PBEsol on r2SCAN geometries run on orthorhombic-phase Hf0.5Zr0.5O2 layer contacted on both sides by W(001), with oxygen added at 6.0 atoms nm⁻², C on O's site (in the electrode's outer plane that the polarization points towards; nearest its centre are C at 0.0 Å, W at 1.9 Å and W at 1.9 Å) in a stack (remark: atoms' shifts narrowly missed their lab check; one small model of the interface; the stack has a lower, rebuilt form; atoms move off their sites) finished: initial-state W 4f binding-energy shift caused by the defect (one atom 3.7 Å from the defect's centre) = -0.09 eV, initial-state O 1s binding-energy shift caused by the defect (one atom 3.8 Å from the defect's centre) = 0.14 eV
PBEsol on r2SCAN geometries run on amorphous Al2O3 film with W(110) top and bottom electrodes and 6.2 × 10¹⁴ cm⁻² of extra oxygen, H on O's site (1.5 Å into the amorphous Al2O3 from the electrode's outer plane; nearest its centre are H at 0.0 Å, W at 1.8 Å and Al at 1.8 Å) in a stack (remark: atoms' shifts narrowly missed their lab check; one small model of the interface; the stack has a lower, rebuilt form; includes a wider rearrangement of the stack; atoms move off their sites) finished: initial-state W 4f binding-energy shift caused by the defect (one atom 1.8 Å from the defect's centre) = -0.52 eV, initial-state Al 2p binding-energy shift caused by the defect (one atom 1.8 Å from the defect's centre) = 0.01 eV, initial-state O 1s binding-energy shift caused by the defect (one atom 2.3 Å from the defect's centre) = -0.26 eV, initial-state O 1s binding-energy shift caused by the defect (one atom 2.4 Å from the defect's centre) = -0.33 eV, initial-state Al 2p binding-energy shift caused by the defect (one atom 2.6 Å from the defect's centre) = 0.05 eV, initial-state O 1s binding-energy shift caused by the defect (one atom 2.7 Å from the defect's centre) = -0.04 eV